Compound & Symmetry & Case & Functional & Remark & Result \\
\hline
F$_{6}$MnPt & R$\bar{3}$ & +2% uniaxial strain parallel to [11$\bar{2}$0] & HSE06 & - & computed VBM–CBM gap 3.75 eV \\
Fr2NbSeCl5 & I4mm & +1.5% uniaxial strain along [001] & r2SCAN & - & static dielectric constant ε$_{0}$ 6.3 \\
Ca$_{2}$HgNSb & P4/mmm & - & HSE06 & - & cell volume per atom 21.8 Å^3/atom \\
AgAlZr$_{2}$ & P4/mmm & +1% uniaxial strain parallel to [110] & PBEsol & doubtful: the average over energy may be far from the value at the Fermi level itself, and can even change the other way & density of electronic states g(E) within roughly 0.2 eV on either side of the Fermi level 0.790 states/eV per atom \\
Ba$_{2}$SSe$_{3}$ & P1 & - & r2SCAN & - & enthalpy of formation -1.64 eV per atom \\
AlLiRh$_{2}$ & Fm$\bar{3}$m & - & PBEsol & - & enthalpy of formation -0.62 eV per atom \\
As$_{2}$Ga$_{2}$In$_{5}$P$_{5}$ & R3m & under biaxial strain of +1.5% in the (0001) plane, other dimensions fixed & r2SCAN & - & strain-induced change in total energy 5.593 meV/atom; mean in-plane stress (negative in compression) 2.316 GPa \\
Ag$_{2}$F$_{6}$KRh & R$\bar{3}$ & - & PBEsol+DMFT & - & largest instantaneous d-electron local moment 0.810 Bohr magnetons \\
Cd3S2Te & Cmc21 & - & r2SCAN & - & highest Γ-point phonon frequency of the simulation cell 279.1 1/cm \\
Nb5Ga & P2/m & - & PET-MAD-S 1.6 (machine-learned potential) & - & highest Γ-point phonon frequency of the simulation cell 230.8 1/cm \\
BaCu3O4 & Cmmm & - & PBEsol+DMFT & - & long-time d-shell moment in the paramagnet (maximum over sites) 0.459 Bohr magnetons; largest instantaneous d-electron local moment 0.909 Bohr magnetons; ratio of the quasiparticle effective mass to the band mass 3.131 \\
Cd2Mg3S2Te3 & R3m & +2% biaxial strain in the (0001) plane, other dimensions held & rSCAN & - & strain-induced change in total energy 6.851 meV/atom; mean in-plane stress (negative in compression) 1.867 GPa \\
Ti2Mo2S5Se3 & P3m1 & +3.38% shear strain between [11-20] and [1-100] & GFN1-xTB (tight binding) & doubtful: the gap is so narrow that the bands may be crossed or inverted & computed direct gap E$_{g}$,dir 0.460 eV \\
CdMgSeTe$_{2}$Zn & C2 & - & r2SCAN & - & volumetric mass density 4.927 g/cm3; mean distance to the closest neighbouring atom 2.619 Å; lattice constant a 6.208 Å; cell parameter along the b axis 18.77 Å; unit-cell edge length c 6.205 Å; β (conventional cell) 90.08 degrees \\
AsB$_{2}$P & P$\bar{4}$m2 & - & PBEsol & - & softest optical mode frequency at q = 0 (negative if unstable) 245.3 1/cm; lattice thermal conductivity at 300 K, averaged over x, y and z 412.6 W/mK; κ$_{L}$ (⊥ c, 300 K) 441.3 W/mK; c-axis κ$_{lat}$ at 300 K 355.1 W/mK; direction-averaged lattice contribution to the thermal conductivity at 300 K with every element isotopically pure 443.8 W/mK \\
GaGeLa$_{2}$Sn$_{2}$ & P$\bar{6}$m2 & - & r2SCAN & - & cell volume per atom 26.9 Å^3/atom \\